Calculated properties

amorphous indium gallium zinc oxide with an atomic ratio of In:Ga:Zn = 10:1:1, O atom (bonded to 3 In at 2.01 to 2.07 Å), quenched sample no. 7, free of defects by r²SCAN (remark: such values missed their lab check; a learned potential made the glass) → ¹⁷O C_Q 5.52 MHz, quadrupolar asymmetry 0.54
In2O3 with an amorphous structure, O atom (bonded to 3 In at 2.04 to 2.11 Å) (the higher in coupling of 2 such), quenched sample no. 7, free of defects by HSE06 on r2SCAN geometries (remark: such values missed their lab check; a learned potential made the glass) → ¹⁷O C_Q 6.52 MHz